Calculated properties

Task: estimate the transition-state theory with Eckart tunneling on ωB97M-V//ωB97X-D3(BJ) result for the homogeneous gas-phase silylation step Ta(CH₃)₃Cl₂ + Si₂H₆ → Ta(SiH₃)(CH₃)₃Cl + SiH₃Cl (remark: not checked against measurements).
Answer: log10 of the rate constant in cm³ molecule⁻¹ s⁻¹ (100 °C, high-pressure limit) -40.6, log10 of the rate constant in cm³ molecule⁻¹ s⁻¹ (200 °C, high-pressure limit) -35.3, log10 of the rate constant in cm³ molecule⁻¹ s⁻¹ (300 °C, high-pressure limit) -31.8 and log10 of the rate constant in cm³ molecule⁻¹ s⁻¹ (400 °C, high-pressure limit) -29.4

Q: What does transition-state theory with Eckart tunneling on ωB97M-V//ωB97X-D3(BJ) give for the gas-phase reaction NH3 + cyclo[CH2SiH2CH2SiH2] → CH3SiH2CH2SiH2NH2 (second reactant: a molecular model of a carbosilane ring of two Si; surface modeled: a low-k organosilicate) (remark: not checked against measurements)?
A: The log10 of the rate constant in cm³ molecule⁻¹ s⁻¹ (100 °C, high-pressure limit) is -32.0, the log10 of the rate constant in cm³ molecule⁻¹ s⁻¹ (200 °C, high-pressure limit) is -28.0, the log10 of the rate constant in cm³ molecule⁻¹ s⁻¹ (300 °C, high-pressure limit) is -25.4 and the log10 of the rate constant in cm³ molecule⁻¹ s⁻¹ (400 °C, high-pressure limit) is -23.5.

Task: estimate the transition-state theory with Eckart tunneling on r2SCAN-D4//ωB97X-D3(BJ) result for the gas-phase ligand-exchange reaction Rh(CH₂CHCH₂)₃ + BCl₃ → Rh(CH₂CHCH₂)₂Cl + BCl₂CH₂CHCH₂ (remark: not checked against measurements; overstated, as the saddle lies below the reactants).
Answer: log10 of the rate constant in cm³ molecule⁻¹ s⁻¹ (100 °C, high-pressure limit) -15.6, log10 of the rate constant in cm³ molecule⁻¹ s⁻¹ (200 °C, high-pressure limit) -15.6, log10 of the rate constant in cm³ molecule⁻¹ s⁻¹ (300 °C, high-pressure limit) -15.6 and log10 of the rate constant in cm³ molecule⁻¹ s⁻¹ (400 °C, high-pressure limit) -15.6

Q: What does transition-state theory with Eckart tunneling on ωB97M-V//ωB97X-D3(BJ) give for the gas-phase protolysis RuCl4 + CH3OH → Ru(CH3O)Cl3 + HCl (remark: this method missed its lab check on rates; a ground state's spin is unsure)?
A: The log10 of the rate constant in cm³ molecule⁻¹ s⁻¹ (100 °C, high-pressure limit) is -16.3, the log10 of the rate constant in cm³ molecule⁻¹ s⁻¹ (200 °C, high-pressure limit) is -15.7, the log10 of the rate constant in cm³ molecule⁻¹ s⁻¹ (300 °C, high-pressure limit) is -15.3 and the log10 of the rate constant in cm³ molecule⁻¹ s⁻¹ (400 °C, high-pressure limit) is -15.0.

Q: What does transition-state theory with Eckart tunneling on ωB97M-V//ωB97X-D3(BJ) give for the gas-phase ligand exchange Ga(CH3)3 + TiCl4 → Ga(CH3)2Cl + Ti(CH3)Cl3 (remark: not checked against measurements; a lower saddle may exist)?
A: The log10 of the rate constant in cm³ molecule⁻¹ s⁻¹ (100 °C, high-pressure limit) is -17.6, the log10 of the rate constant in cm³ molecule⁻¹ s⁻¹ (200 °C, high-pressure limit) is -17.2, the log10 of the rate constant in cm³ molecule⁻¹ s⁻¹ (300 °C, high-pressure limit) is -16.8 and the log10 of the rate constant in cm³ molecule⁻¹ s⁻¹ (400 °C, high-pressure limit) is -16.6.

Q: What does transition-state theory with Eckart tunneling on PBE0-D3(BJ)//ωB97X-D3(BJ) give for the gas-phase reaction of MoI₄ with SiH₄ giving the oxidative-addition product MoH(SiH₃)I₄ (remark: the same calculation in ωB97M-V missed its lab check on rates; part of the path wasn't followed, so the barrier may be higher; needs a change of spin, so may be far slower; may be far slower at low pressure; a path in another spin may be far faster)?
A: The log10 of the rate constant in cm³ molecule⁻¹ s⁻¹ (100 °C, singlet path, high-pressure limit) is -33.5, the log10 of the rate constant in cm³ molecule⁻¹ s⁻¹ (200 °C, singlet path, high-pressure limit) is -29.2, the log10 of the rate constant in cm³ molecule⁻¹ s⁻¹ (300 °C, singlet path, high-pressure limit) is -26.3 and the log10 of the rate constant in cm³ molecule⁻¹ s⁻¹ (400 °C, singlet path, high-pressure limit) is -24.2.

Q: What does transition-state theory with Eckart tunneling on ωB97M-V//ωB97X-D3(BJ) give for the gas-phase insertion SiH3CH3 + SiH2 → CH3SiH2SiH3 (remark: this method missed its lab check on rates; in ωB97M-V at 300 °C it's limited by collisions, so only an upper bound; overstated, as the saddle lies below the reactants; may be far slower at low pressure)?
A: The log10 of the rate constant in cm³ molecule⁻¹ s⁻¹ (100 °C, high-pressure limit) is -9.3, the log10 of the rate constant in cm³ molecule⁻¹ s⁻¹ (200 °C, high-pressure limit) is -9.2, the log10 of the rate constant in cm³ molecule⁻¹ s⁻¹ (300 °C, high-pressure limit) is -9.3 and the log10 of the rate constant in cm³ molecule⁻¹ s⁻¹ (400 °C, high-pressure limit) is -9.4.

Task: estimate the transition-state theory with Eckart tunneling on ωB97M-V//ωB97X-D3(BJ) result for the gas-phase ligand-exchange reaction SiHCl₃ + Al(CH₃)₃ → SiCl₃CH₃ + AlH(CH₃)₂ (remark: not checked against measurements).
Answer: log10 of the rate constant in cm³ molecule⁻¹ s⁻¹ (100 °C, high-pressure limit) -27.3, log10 of the rate constant in cm³ molecule⁻¹ s⁻¹ (200 °C, high-pressure limit) -24.8, log10 of the rate constant in cm³ molecule⁻¹ s⁻¹ (300 °C, high-pressure limit) -23.1 and log10 of the rate constant in cm³ molecule⁻¹ s⁻¹ (400 °C, high-pressure limit) -21.9